Calculated properties

Formula	Symmetry	System	Method	Remark	Result
beta-silicon nitride	-	point defect Re<sub>Si</sub>, total magnetic moment 2 μB for q = +1 and 1 μB for q = 0	DFT-HSE06	-	(0/+) thermodynamic transition level above the valence band edge 2.16 eV; (0/+) thermodynamic transition level below the conduction band edge 3.60 eV
thermal ALD of TiSi on Si-terminated TiSi(210) (axes b < c < a) from TiBr4, then SiHCl3, then H2	-	doses: 10 Pa for 2 s then 100 Pa for 10 s then 100 Pa for 10 s, with 5 s purges	a mean-field microkinetic model on RPBE//rev-vdW-DF2 (worse than guessing on published processes)	this model missed its lab check; etching; that may be false, as this functional puts deposition too far uphill	net growth per cycle of silicon at a deposition temperature of 400 °C -2.2 atoms/nm²; net growth per cycle of titanium at a deposition temperature of 400 °C -2.2 atoms/nm²
ZrO<sub>2</sub>:Al,V (9.38 and 9.38 cat%, respectively) in the monoclinic P21/c phase	-	σ = 0, single SQS configuration, Zr<sub>26</sub>Al<sub>3</sub>V<sub>3</sub>O<sub>64</sub>	r2SCAN+rVV10	-	mean Bader net atomic charge on aluminum 2.59 e; mean Bader net atomic charge on zirconium 2.68 e; mean Bader net atomic charge on vanadium 2.36 e; mean Bader net atomic charge on oxygen -1.32 e
gaseous ZnEt(NiPr2)	-	name: (diisopropylamido)(ethyl)zinc	ωB97M-V//ωB97X-D3(BJ)	the ion is at best metastable	contribution of zinc 4s atomic orbitals to the molecular orbital holding the excess electron in the relaxed anion 34 %; contribution of carbon 2p atomic orbitals to the molecular orbital holding the excess electron in the relaxed anion 10 %; contribution of carbon 2s atomic orbitals to the molecular orbital holding the excess electron in the relaxed anion 6 %; contribution of nitrogen 2p atomic orbitals to the molecular orbital holding the excess electron in the relaxed anion 5 %; added-electron orbital character not attributable to occupied free-atom shells (geometry-optimized anion) 40 %; rms radius of the added electron's orbital at the anion equilibrium geometry 2.6 angstrom
MgAg<sub>2</sub>Cd	Fm-3m	-	DFT-r2SCAN	not checked against measurements	product of bulk resistivity and electron mean free path, ρ₀λ, for constant mean free path 9.37 ×10⁻¹⁶ Ω m²
Li<sub>2</sub>AuSb	F-43m	r2SCAN-relaxed structure	r2SCAN + SOC + Boltzmann transport with a constant mean free path	the same calculation in r2SCAN missed its lab check; the lattice has imaginary phonons at 295 K in one or more functionals	normal Hall coefficient at 295 K (low field, negative for n-type conduction) -95.1 ×10⁻¹⁰ m³/C
unpassivated Ru(0001) surface	-	reaction OMe* → O* + CH3* (ligand's decomposition on a metal; following MeOH → OMe* + H), 1.01 nm² surface cell	r2SCAN+rVV10	not checked against measurements	energy change of the reaction -1.01 eV; ΔE<sub>r</sub> (product at best site found) -1.11 eV
Ge-O bond breaking by H<sub>2</sub>O<sub>2</sub>(aq), without O-O scission, in SiGe modeled as a GeH<sub>2</sub>(SiH<sub>3</sub>)-OH cluster	-	3 extra explicit H2O, [etchant] = 1 M, associative pathway	ωB97M-V/SMD//B3LYP-D4	this method missed its lab check	G<sub>rel</sub> of the reactant complex (RC) at 25 °C, with the infinitely separated reactants set to zero 21.2 kJ/mol; free energy of TS1 with respect to the isolated reactants at 25 °C (Ge–O formation with 2 H transfers) 91.6 kJ/mol; Gibbs free energy change for forming the intermediate adduct from the separated reactants at 25 °C 90.8 kJ/mol; free energy of the second transition state (Ge–O bond breaking and 2 hydrogen transfers) with respect to the isolated reactants at 25 °C 93.6 kJ/mol; Gibbs free energy of the product complex relative to the separated reactants at 25 °C 21.8 kJ/mol
single interstitial Cu atom in a-Ru<sub>50</sub>Ta<sub>50</sub>	-	starting positions at the largest voids, after relaxation, mean over sites	RPBE on r2SCAN geometries	not checked against measurements; a learned potential made the glass	E<sub>sol</sub> (ref. bulk Cu) 0.41 eV; dissolution energy at the saddle point of the lowest-barrier hop, relative to bulk Cu 1.44 eV
gas-phase reaction SnCl3(SMe) → SnCl3 + SMe	-	-	CCSD(T)//PBE0-D3(BJ)	not checked against measurements	enthalpy of bond dissociation at 298 K 270.2 kJ/mol
gas-phase fragmentation of the Al(SH)<sub>2</sub>⁻ anion to Al(SH)⁻ and neutral SH	-	-	ωB97M-V//ωB97X-D3(BJ)	not checked against measurements	ΔE<sub>diss</sub>(0 K) 4.04 eV
non-crystalline Sc<sub>2</sub>O<sub>3</sub>	-	reaction Sc-O + H2O → Sc-OH + H-O of one molecule with one Sc-O bond, for one 2.02 Å Sc–O bond chosen for its low-energy transition state, attacked Sc coordinated by 6 O, leaving O by 3 Sc, Sc–O–Sc angles 98° and 123° to that bond	r2SCAN+rVV10	barely checked against measurements; a learned potential made the glass; other bonds change too; probably about 0.2 eV too low, to judge by coupled cluster on molecules; the search is unsure in glasses with a metal; the attacked bond doesn't fully break	E(TS) − E(free molecule) − E(empty glass) -0.14 eV; activation barrier ΔE‡ referenced to the molecule's most stable precursor state at the bond 0.05 eV
monoclinic HfO2	P21/c	Zr on Hf's site next to a vacancy of O, charge 0, on the O site with 4 Hf at 2.14 to 2.25 Å, atom: Zr with 6 O at 2.05 to 2.25 Å, part of the defect	r2SCAN ΔSCF	such values missed their lab check, which had only other elements; less sure, as charge may have moved towards the hole	Zr 3d XPS chemical shift vs. Zr on the Hf site (q = 0) -0.99 eV; Zr 3d XPS shift due to final-state effects (referenced to zirconium substituting for hafnium in the 0 charge state) -0.53 eV
substrate-free ZrO<sub>2</sub> film with a thickness of 5 cation layers, cut parallel to the (111) plane of the polar Pca21 crystal	-	polar direction [001], 1×2 periodicity, adsorbed F⁻ (positive face) and F substituting for lattice O (negative face), each at 3 per 92 Å² cell	PBEsol on r2SCAN+rVV10 geometries	not checked against measurements; includes the effect of the field from its faces' net charge	slab excess energy over the bulk crystal and isolated HF and H<sub>2</sub>O at 0 K, divided by the combined area of both faces 0.591 J/m^2; excess energy over the bulk monoclinic (P21/c) polymorph and free HF and H<sub>2</sub>O molecules at 0 K 221.1 meV per cation; E(modified film + released H<sub>2</sub>O) − E(bare film + consumed HF), per pair of charges added to the faces -2.665 eV
indium gallium oxide (amorphous, 1 In per 2 Ga)	-	O atom (bonded to 1 In and 2 Ga; 3.34 Å from the defect) at interstitial H (charge +1; as a hydroxyl; nearest metals Ga at 2.4 Å, Ga at 2.5 Å, In at 2.6 Å, In at 2.9 Å and In at 3.1 Å)	DFT-r2SCAN	not checked against measurements; a learned potential made the glass; without the cell's charged background, about 0.2 eV higher per unit of positive charge; with the core hole its sign may differ	initial-state ΔBE(O 1s) vs. the O mean in the defect-free film 0.05 eV; change in the atom's initial-state O 1s binding energy on introducing the defect 0.16 eV
HZO (HfZrO<sub>4</sub>)	Pc	H<sub>i</sub>-Ti<sub>Hf</sub> complex, polar orthorhombic phase, Hf and Zr in alternate (001) planes, charge +1, C1 symmetry, local vibrational mode: the highest of 2, mainly a stretch of O-H	PBEsol at r2SCAN's lattice	-	mode frequency (harmonic) 3437 1/cm
the gas-phase reaction Hf(CH2SiMe3)Cl3 → HfCl3 + CH2SiMe3	-	-	CCSD(T)//PBE0-D3(BJ)	not checked against measurements	enthalpy of bond dissociation at 298 K 337.5 kJ/mol
bare TiN(100) surface	-	bis(tert-butylimido)bis(dimethylamido)molybdenum adsorbed on a full inhibitor layer of pyridine (bound by pyridine → C5H4N* + ½ H2; 4.5 per nm²), 1.78 nm² supercell	transition-state theory on r2SCAN+rVV10	not checked against measurements; with estimated vibrations	base-10 logarithm of the rate constant for desorption of the intact molecule in s⁻¹ at 150 °C 12.6
underdense amorphous InGaZnO<sub>4</sub> of density 4.75 g/cm³	-	In atom (with a share of the trapped electrons; neighbours O at 2.11, 2.15, 2.20 and 2.24 Å; nearest metal Ga at 2.88 Å; 1.74 Å from the defect) at an O vacancy (charge 0; the missing O was bonded to 2 In and 1 Ga; nearest metals Ga at 1.4 Å, In at 1.7 Å, In at 2.3 Å, Ga at 3.3 Å and Zn at 3.8 Å)	HSE06 on r2SCAN geometries	such values missed their lab check, which had only other elements; a learned potential made the glass; the sign means little, as η is near 1	¹¹⁵In quadrupolar coupling constant C_Q 132 MHz; asymmetry parameter η of the electric field gradient tensor 0.95
Sn(NMe2)4 adsorbed on bare Ge(100), with buckled dimers (p(2×2))	-	coverage 0.78 per nm², intact	r2SCAN+rVV10	at best metastable, as a reacted form is lower in r2SCAN+rVV10	Q<sub>Bader</sub>(adsorbate), net 0.00 e; adsorption-induced vacuum level shift -1.36 eV
gas-phase dissociative ionization e⁻ + HfCpF → HfF + Cp⁺ + 2 e⁻	-	-	PBE0-D3(BJ)//ωB97X-D3(BJ)	not checked against measurements	0 K thermochemical threshold energy 12.59 eV
4H-silicon carbide	P6<sub>3</sub>mc	point defect Pd<sub>Si</sub>, 4H structure, defect on Si_h with net charge -1 and 3 unpaired electrons, carrier scattering not included, 1e20 defects per cm³	r2SCAN + T-matrix and Boltzmann transport	this method missed its lab check on dopants that give free carriers; the defect's scattering is probably a little low; leaves out scattering by the defect's spin or reorientation	⟨τ<sub>ph</sub>-def⁻¹⟩ at 2 THz (IFC perturbation only) 0.11 ns⁻¹; ⟨τ<sub>ph</sub>-def⁻¹⟩ at 3 THz (IFC perturbation only) 0.63 ns⁻¹; ⟨τ<sub>ph</sub>-def⁻¹⟩ at 4 THz (IFC perturbation only) 2.5 ns⁻¹; ⟨τ<sub>ph</sub>-def⁻¹⟩ at 6 THz (IFC perturbation only) 44 ns⁻¹; ⟨τ<sub>ph</sub>-def⁻¹⟩ at 8 THz (IFC perturbation only) 140 ns⁻¹; ⟨τ<sub>ph</sub>-def⁻¹⟩ at 12 THz (IFC perturbation only) 90 ns⁻¹
substitutional I on the Se site in freestanding InSe monolayer	-	-	rev-vdW-DF2	depends on the cell's size; its spin or shape changed in this method; such values missed their lab check	(-/0) thermodynamic transition level above the valence band edge 1.77 eV; (-/0) thermodynamic transition level below the conduction band edge -0.31 eV; defect level ε(0/-1) with respect to the vacuum level -4.39 eV
amorphous Al<sub>2</sub>O<sub>3</sub> surface with an OH density of 7.2 nm⁻²	-	MoF6 adsorbed on a full inhibitor layer of acetic acid (bound by AcOH + OH* → C2H3O2* + H2O; 5.4 per nm²), less one molecule per cell,, 1.11 nm² supercell	optB88-vdW//r2SCAN+rVV10	not checked against measurements; one patch of a glass that a learned potential made; the reference layer relaxed to a lower form; the slab has a lower form	molecular E<sub>ads</sub>, negative for exothermic adsorption -0.65 eV
low quartz (silica)	-	F<sub>O</sub>-F<sub>O</sub> complex, charge 0, C1 symmetry, atom: the defect's F with the shorter distance to its nearest Si, with 1 Si as neighbours	DFT-r2SCAN	the structure may be metastable in r2SCAN	on-site IFC along the stiffest principal axis (rest of the lattice fixed) 39.1 eV/Å²; intermediate principal value of the onsite force-constant tensor Φ<sub>ii</sub> (all other atoms clamped) 5.50 eV/Å²; on-site IFC (softest axis, other atoms fixed) 3.25 eV/Å²
dissociation of rearranged CBrI<sub>3</sub>⁺ into CI<sub>3</sub>⁺ and Br in the gas phase	-	-	ωB97M-V//ωB97X-D3(BJ)	not checked against measurements	ΔE<sub>diss</sub>(0 K) 0.61 eV
one Si solute atom at a top-plane substitutional site of the Rh(211) stepped surface	-	-	BEEF-vdW on rescaled rev-vdW-DF2 geometries	the same calculation in rev-vdW-DF2 missed its lab check on pure metals	E<sub>sub</sub> (Si replacing Rh, solid Si and Rh as references) -2.08 eV; solute segregation energy (zero at the corresponding site 4.5 Å deep, negative where this site is more stable) -0.93 eV
an O vacancy near the interface of amorphous HfO2 on amorphous In2O3	-	6.5 Å into the amorphous In2O3 from interface 1, total charge +2, reaction: H in the O vacancy + H on a nearby anion → the vacancy + H2	r2SCAN + transition-state theory with a kT/h prefactor	one path at one site in one model; the products have a lower arrangement; not checked against measurements	common logarithm of the zero-point-corrected back-reaction rate in s⁻¹ at 125 °C 7.5; common logarithm of the zero-point-corrected back-reaction rate in s⁻¹ at 400 °C 9.9
noncentrosymmetric orthorhombic Pca2₁ polymorph of Hf<sub>0.5</sub>Zr<sub>0.5</sub>O<sub>2</sub>	-	(001) layer under equibiaxial strain of -1%, one Hf<sub>16</sub>Zr<sub>16</sub>O<sub>64</sub> special quasi-random cell, domain-wall-free polarization reversal through the tetragonal phase	r2SCAN+rVV10	-	mean anion displacement between the two polarization states, relative to the cations 0.591 angstrom; path-averaged dynamical charge of the anion -2.00 e
Mo<sub>80</sub>O<sub>20</sub> (amorphous)	-	melt-quench model	r2SCAN on PBEsol geometries	a learned potential made the glass	estimated proportion of the projected density of states (PDOS) at E<sub>F</sub> due to Mo 97 %; estimated proportion of the projected density of states (PDOS) at E<sub>F</sub> due to O 3 %
V_O with added N near the a-Al<sub>2</sub>O<sub>3</sub>/a-InGa<sub>3</sub>Zn<sub>2</sub>O<sub>8</sub> interface	-	depth in a-InGa<sub>3</sub>Zn<sub>2</sub>O<sub>8</sub> = 1.1 Å, relative to interface 1	DFT-HSE06	one site in one model	net spin magnetic moment in charge state +3 2 μ_B; shortest bond length of the N atom, to O, charge state +3 1.214 angstrom; IAO atomic charge of N for the defect in charge state +3 -0.12 e; maximum on-site spin moment from Hirshfeld partitioning, on N, charge state +3 0.97 μ_B
polar orthorhombic (Pca21) Hf0.5Zr0.5O2 with Er on 6.25% of the cation sites and compensating vacancies on 1.56% of the O sites	-	(111) film at -2% biaxial strain, one quasi-random Hf15Zr15Er2O63 cell, single domain, axis 1 the long one and 3 along the polarization as counted from fluorite	r2SCAN+rVV10	-	piezoelectric tensor component e33 at fixed internal coordinates 0.61 C m⁻²; internal-strain contribution to the piezoelectric constant e33 -2.42 C m⁻²; elastic constant C33 without internal-strain relaxation 454 GPa